| compound | symmetry | system | functional | result | experiment |
|---|---|---|---|---|---|
| SnCSi10 | C222 | - | GFN1-xTB (tight binding) | Voigt–Reuss–Hill shear modulus 48.85 GPa; E_VRH 125.7 GPa; frequency of the highest optical mode at Γ in the computed cell 529.6 cm-1; formation energy referenced to the I-4m2 phases of CSi5 and SnSi5 -32.12 meV atom⁻¹; Poisson's ratio ν_H in the Hill approximation 0.287; Vickers hardness predicted by an empirical model 7.376 GPa | - |
| ZnAl6SnN8 | Pm | neutral point defect V_N (site 3 of 6), 32-atom simulation cell | DFT (PBE) | mean outward NN displacement Δr around the defect -0.020 angstrom; greatest distance moved by any host atom 0.327 angstrom | - |
| WVS2Se2 | P3m1 | As substituting for S (next to 3 W), 12.5% As | PBE+D3(BJ) | length of lattice vector a 3.231 angstrom; c 12.04 angstrom; average bond length at the dopant site (3 nearest neighbors) 2.533 angstrom; ΔV/V (per-atom volumes) -0.141 % | - |
| (100) HfO2 surface | P4_2/nmc | 3.5 Å thin film | DFT (LDA) | valence band maximum below the vacuum level 6.34 eV | - |
| TaWMo2Si8 | Cmm2 | - | DFT (PBEsol) | lowest zone-center optical phonon frequency (negative if imaginary) 119.0 cm-1 | - |
| (001) Ta2NbSi6 surface | C222 | 13.2 Å thin film | DFT (PBE) | E_surf 2.39 J m-2 | - |
| α-SnO | P4/nmm | sheet, 1 layer | vdW-DF | electron affinity χ 2.07 eV | SnO (P4/nmm): electron affinity = 3.8 eV (printed film about 4 nm thick, UPS) |
| (010) Sc2InAlN4 surface | C2/m | 7.9 Å thin film | DFT (PBE) | valence band maximum below the vacuum level 4.01 eV | - |